At the hybrid DFT (HSE06) level, AgIr7 (P4/mmm) shows a lowest ω_opt(Γ) (< 0 if imaginary) of 52.96 cm-1. At the rVV10 level, MgZn2Cl6 (C2/m) shows a lowest ω_opt(Γ) (< 0 if imaginary) of 57.37 cm-1. At the hybrid DFT (HSE06) level, NiSnO3 (R3c) (remark: not the ground state) shows a lowest ω_opt(Γ) (< 0 if imaginary) of 167.8 cm-1. At the PET-MAD-S 1.6 (machine-learned potential) level, CuGa3As2Se2 (P-4m2) (under 1.5 GPa pressure) shows a lowest ω_opt(Γ) (< 0 if imaginary) of 57.51 cm-1. At the DFT-PBEsol level, α-Mg2C3 shows a lowest ω_opt(Γ) (< 0 if imaginary) of 99.28 cm-1, a mean clamped-ion dielectric constant of 5.591 and a long-wavelength refractive index n∞ averaged over polarisation directions of 2.365. According to PET-OMAD-S (machine-learned potential), ZnCd4S2Se3 (R3m) (+2% equibiaxial strain in (0001)) has a lowest ω_opt(Γ) (< 0 if imaginary) of 25.61 cm-1. At the DFT (r2SCAN) level, W2NiAl3 (R-3m) shows a lowest ω_opt(Γ) (< 0 if imaginary) of 120.0 cm-1. According to DFT-PBEsol, Zr4MgSn (I422) has a lowest ω_opt(Γ) (< 0 if imaginary) of 50.50 cm-1, a ρab (phonon-limited, 300 K) of 115.5 μΩ-cm, a phonon-limited resistivity along the c axis at room temperature of 73.97 μΩ-cm, a λe-ph of 0.487 and an average distance an electron travels between collisions at room temperature of 2.168 nm. According to DFT-PBEsol, CdZn2HgSeTe3 (Cm) (+2% biaxial strain in the (001) plane) has a lowest ω_opt(Γ) (< 0 if imaginary) of 26.51 cm-1. According to DFT-PBEsol, Cr3MnGa2 (P4mm) has a lowest ω_opt(Γ) (< 0 if imaginary) of 135.6 cm-1. According to DFT (LDA), Pt2InSn (P4/mmm) has a lowest ω_opt(Γ) (< 0 if imaginary) of 23.86 cm-1. According to MACE-MPA-0 (machine-learned potential), Au6LiAg (Cmmm) (uniaxial strain ∥ [010]: -1.5%) has a lowest ω_opt(Γ) (< 0 if imaginary) of 45.12 cm-1.